crystal	system	functional	remark	site-to-site scatter of the normalized first moment of the O K-edge absorption spectrum (1σ, 32 sites) [eV]	O K-edge XAS centroid (528–548 eV, 1 eV broadening, calibrated to the measured ZnO peak, averaged over the 3 O sites bonded to 2 In, 1 Ga and 1 Zn) [eV]	O K-edge XAS centroid (528–548 eV, 1 eV broadening, calibrated to the measured ZnO peak), averaged over the 3 sites bonded to 2 In and 1 Zn [eV]	O K-edge XAS centroid (528–548 eV, 1 eV broadening, calibrated to the measured ZnO peak), averaged over the 3 sites bonded to 3 In and 1 Zn [eV]	O K-edge XAS centroid (528–548 eV, 1 eV broadening, calibrated to the measured ZnO peak), averaged over the 4 sites bonded to 1 In and 2 Ga [eV]	O K-edge XAS centroid (528–548 eV, 1 eV broadening, calibrated to the measured ZnO peak, averaged over the 6 O sites bonded to 1 In, 1 Ga and 1 Zn) [eV]
a-In–Ga–Zn–O with cation ratio In:Ga:Zn = 4:2:3	random O atom, defect-free	LAK with a full core hole on r²SCAN geometries	such values missed their lab check; a learned potential made the glass	0.26	538.58	538.34	538.37	538.60	538.48